Calculated properties

Crystal & Symmetry & Functional & Result \\
\hline
Y2Pd4AlSn intermetallic & P-3m1 & r2SCAN & volume 19.5 Å³ per atom \\
yttrium ruthenium silicide (YRuSi2) & Pnma & r2SCAN & colour CIELAB (L*) 74; colour CIELAB (a*) 1; colour CIELAB (b*) 6; colour CIELAB (C*) 6 \\
YZn4 & Cmcm & r2SCAN & states at the Fermi level 0.38 per eV per atom \\
goethite (iron oxyhydroxide) & Pnma & r2SCAN+U & mean Bader basin volume (Fe) 7.7 Å³; mean Bader basin volume (O) 12.8 Å³; mean Bader basin volume (H) 1.6 Å³ \\
aluminum titanium nitride (Al2Ti5N3) & R-3m & r2SCAN & absorption of a small sphere in water (400 to 700 nm) 15 μm²/μm³; absorption of a small sphere in water (700 to 1350 nm) 4.5 μm²/μm³ \\
nickel rhodium oxide (NiRhO4) & P2/m & r2SCAN+U & reflectance (450 nm) 27 %; reflectance (550 nm) 43 %; reflectance (633 nm) 49 %; reflectance (650 nm) 49 % \\
KHg(SCN)3 & P21/m & r2SCAN & bulk modulus 13 GPa \\
Rh2IrZn intermetallic & P4/mmm & r2SCAN & interband ε2 (0.5 eV) 111; interband ε2 (0.75 eV) 96; interband ε2 (1 eV) 71; interband ε2 (1.25 eV) 56; interband ε2 (1.5 eV) 42; interband ε2 (2 eV) 37 \\
thallium cadmium manganese bromide (Tl2CdMnBr6) & R-3 & r2SCAN+U+rVV10 & mean electron mass 0.51 electron masses \\
Pd2CuZn intermetallic & Fm-3m & r2SCAN & volume 13.5 Å³ per atom \\
cerium plutonium tantalum nitride (Ce3Pu2TaN6) & C2/m & r2SCAN & computed band gap with spin-orbit coupling 0.00 eV \\
AuZn2Sn intermetallic & Cm & r2SCAN & field gradient Vzz (Sn) 11.5 ×10²¹ V/m²; field gradient's asymmetry (Sn) 0.89 \\
mercury tin hydride (Hg3SnH4) & P-1 & r2SCAN & mean Bader charge (Hg) -0.08 e; mean Bader charge (Sn) 0.30 e; mean Bader charge (H) -0.01 e \\
C12H8N4NiO2 & P21/c & r2SCAN+rVV10 & electron mass (along b) 2.8 m_e; electron mass (at 2° from the normal to the ab plane) 3.4 m_e; electron mass (at 2° from a) 31 m_e \\
Sc2NbZn6 intermetallic & P6/mmm & r2SCAN & states at the Fermi level per eV per atom of its element (Sc 3d) 1.13; states at the Fermi level per eV per atom of its element (Nb 4d) 0.98; states at the Fermi level per eV per atom of its element (Zn 3d) 0.018 \\
Pt3Cu2In intermetallic & Cmmm & r2SCAN & volume 14.7 Å³ per atom \\